First-principles data

Calculations on a Ga atom (bonded to 5 O; 3.52 Å from the defect) at an O vacancy holding one H (charge -1; as H on metal; the missing O was bonded to 2 In and 2 Ga; nearest metals Ga at 1.9 Å, In at 2.1 Å, In at 2.2 Å, Ga at 2.3 Å and Ga at 3.6 Å) in amorphous indium gallium oxide with an atomic In:Ga ratio of 1:1 with r2SCAN (remark: not checked against measurements; a learned potential made the glass; metals trap two of the electrons, and in HSE06 such forms are almost never as stable as charge +1; without the cell's charged background, about 0.2 eV higher per unit of positive charge; with the core hole its sign may differ) yield a Ga 1s binding energy shift without final-state effects, relative to the Ga average in the defect-free film of -0.47 eV and an initial-state ΔBE(Ga 1s) vs. the same atom without the defect of -0.06 eV. With r2SCAN, we obtain for a Ga atom (bonded to 4 O; 3.91 Å from the defect) at an O vacancy holding one H (charge +1; as H on metal; the missing O was bonded to 3 In; nearest metals In at 2.2 Å, In at 2.5 Å, In at 2.6 Å, In at 2.8 Å and Ga at 3.0 Å) in amorphous indium gallium oxide with an atomic In:Ga ratio of 3:1 (remark: not checked against measurements; a learned potential made the glass; without the cell's charged background, about 0.2 eV higher per unit of positive charge; with the core hole its sign may differ) a Ga 1s binding energy shift without final-state effects, relative to the Ga average in the defect-free film of -0.01 eV and an initial-state ΔBE(Ga 1s) vs. the same atom without the defect of 0.03 eV. With r2SCAN, we obtain for a Ga atom (bonded to 5 O; 3.34 Å from the defect) at interstitial H (charge -1; as H on metal; nearest metals Ga at 1.7 Å, Zn at 1.8 Å, Ga at 2.8 Å, Ga at 3.0 Å and Ga at 3.1 Å) in amorphous multicomponent oxide with In, Ga and Zn cations in a mole ratio of 1:4:1 (remark: not checked against measurements; a learned potential made the glass; usually not the lowest form at this charge; without the cell's charged background, about 0.2 eV higher per unit of positive charge; with the core hole its sign may differ) a Ga 1s binding energy shift without final-state effects, relative to the Ga average in the defect-free film of -0.33 eV and an initial-state ΔBE(Ga 1s) vs. the same atom without the defect of -0.17 eV. With r2SCAN, we obtain for a Ga atom (bonded to 4 O; 3.46 Å from the defect) at interstitial H (charge +1; as a hydroxyl; nearest metals Ga at 2.4 Å, Ga at 2.5 Å, Zn at 2.5 Å, Ga at 2.6 Å and Ga at 3.4 Å) in amorphous gallium zinc oxide with an atomic Ga:Zn ratio of 2:1 (remark: not checked against measurements; a learned potential made the glass; includes a lasting rearrangement of the glass; without the cell's charged background, about 0.2 eV higher per unit of positive charge; with the core hole its sign may differ) a Ga 1s binding energy shift without final-state effects, relative to the Ga average in the defect-free film of -0.08 eV and an initial-state ΔBE(Ga 1s) vs. the same atom without the defect of 0.23 eV. Calculations on a Ga atom (bonded to 5 O; 3.06 Å from the defect) at interstitial H (charge -1; as a hydroxyl; nearest metals Ga at 2.2 Å, In at 2.6 Å, Ga at 2.8 Å, Ga at 2.8 Å and Ga at 3.1 Å) in amorphous In-Ga oxide (In:Ga = 1:5) with r2SCAN (remark: not checked against measurements; a learned potential made the glass; metals trap two of the electrons, and in HSE06 such forms are almost never as stable as charge +1; includes a lasting rearrangement of the glass; without the cell's charged background, about 0.2 eV higher per unit of positive charge; with the core hole its sign may differ) yield a Ga 1s binding energy shift without final-state effects, relative to the Ga average in the defect-free film of 0.21 eV and an initial-state ΔBE(Ga 1s) vs. the same atom without the defect of 0.21 eV. Calculations on a Ga atom (neighbours O at 1.82, 1.83, 1.84 and 1.88 Å; nearest metal Ga at 3.04 Å; 2.37 Å from the defect) at interstitial H (charge +1; as a hydroxyl; nearest metals Ga at 2.4 Å, In at 2.5 Å, Ga at 2.5 Å, Ga at 2.8 Å and Ga at 3.0 Å) in amorphous multicomponent oxide with In, Ga and Zn cations in a mole ratio of 2:3:1 with r2SCAN (remark: not checked against measurements; a learned potential made the glass; includes a lasting rearrangement of the glass; without the cell's charged background, about 0.2 eV higher per unit of positive charge; with the core hole its sign may differ) yield a Ga 1s binding energy shift without final-state effects, relative to the Ga average in the defect-free film of 0.09 eV and an initial-state ΔBE(Ga 1s) vs. the same atom without the defect of 0.34 eV. Calculations on a Ga atom (bonded to 5 O; 2.85 Å from the defect) at interstitial H (charge -1; as H on metal; nearest metals Ga at 1.7 Å, In at 2.2 Å, In at 2.8 Å, Ga at 2.9 Å and Ga at 3.1 Å) in amorphous indium gallium oxide with an atomic In:Ga ratio of 2:1 with r2SCAN (remark: not checked against measurements; a learned potential made the glass; the structure isn't a minimum in HSE06; usually not the lowest form at this charge; without the cell's charged background, about 0.2 eV higher per unit of positive charge; with the core hole its sign may differ) yield a Ga 1s binding energy shift without final-state effects, relative to the Ga average in the defect-free film of 0.28 eV and an initial-state ΔBE(Ga 1s) vs. the same atom without the defect of 0.11 eV. With r2SCAN, we obtain for a Ga atom (bonded to 5 O; to 4 O without the defect; 2.57 Å from the defect) at interstitial H (charge -1; as a hydroxyl; nearest metals Zn at 2.3 Å, Zn at 2.4 Å, Ga at 2.6 Å, In at 2.6 Å and In at 3.0 Å) in amorphous In-Ga-Zn oxide (In:Ga:Zn = 1:3:2) (remark: not checked against measurements; a learned potential made the glass; metals trap two of the electrons, and in HSE06 such forms are almost never as stable as charge +1; without the cell's charged background, about 0.2 eV higher per unit of positive charge; with the core hole its sign may differ) a Ga 1s binding energy shift without final-state effects, relative to the Ga average in the defect-free film of -0.37 eV and an initial-state ΔBE(Ga 1s) vs. the same atom without the defect of -0.56 eV.